Computed values

SrCaYTaO6 (1-12) (#2)
functional: r²SCAN
surface energy σ: 1.2 J m⁻²

LiCuAl2 (F-43m), (311) surface
functional: GGA-PBEsol
surface energy σ: 0.9 J m⁻²

BaCN2 (I4/mcm), (112) surface
functional: r²SCAN
surface energy σ: 0.5 J m⁻²

DyOF (P4/nmm), (100) surface
functional: r²SCAN
surface energy σ: 1.1 J m⁻²